compound & space group & system & functional & remark & result \\
\hline
Si & Fd-3m, no. 227 & Ti interstitial at the 90° Shockley partial dislocation, Burgers vector 1/6⟨112⟩, line along ⟨110⟩, glide plane (111), core structure: glide set, with the double-period reconstruction, one defect per 15.4 Å of line & r2SCAN meta-GGA & - & shortest bond length of Ti at the dislocation core in the +1 charge state 2.52 Å; net atomic charge of Ti at the dislocation core from Löwdin population analysis, charge state +1 0.62 e; Hirshfeld magnetic moment of Ti at the dislocation core in charge state +1 1.58 μB; distance of the lowest-energy site from the dislocation core centre, charge state +1 1.7 Å; Voronoi excess volume, before segregation, of its most favourable core site at charge +1 3.1 % \\
C & Fd-3m, no. 227 & interstitial F (F_{i}), net charge +1 e & HSE06 hybrid DFT & from a small supercell, whose images affect the defect strongly; rough, as an atom is too loosely held to be harmonic & F–C bond-stretching force constant (2 nearest C neighbours) 32.8 eV/Å²; k_stretch(F–C) for the 3rd–4th nearest C 16.8 eV/Å² \\
wz-GaN with a cation-site B concentration of 4.17% & - & (0001) film, -3% biaxial strain, one Ga46B2N48 SQS, single-domain & r2SCAN+rVV10 & - & e33^clamped-ion -0.96 C/m2; e33^int 1.35 C/m2; clamped-ion elastic stiffness constant c33 537 GPa \\
the gas-phase oxidative addition Ru(CH2CHCHCH2)(CO)2 + H2 → RuH2(CH2CHCHCH2)(CO)2 & - & - & ωB97M-V//ωB97X-D3(BJ) & this method missed its lab check on transition metals' reaction enthalpies; a species has a lower, rearranged form & ΔH_rxn at 298 K -38.2 kJ mol⁻¹; reaction Gibbs free energy (T = 100 °C, p = 1 bar) 5.4 kJ mol⁻¹; reaction Gibbs free energy (T = 200 °C, p = 1 bar) 17.4 kJ mol⁻¹; reaction Gibbs free energy (T = 300 °C, p = 1 bar) 29.5 kJ mol⁻¹; reaction Gibbs free energy (T = 400 °C, p = 1 bar) 41.7 kJ mol⁻¹ \\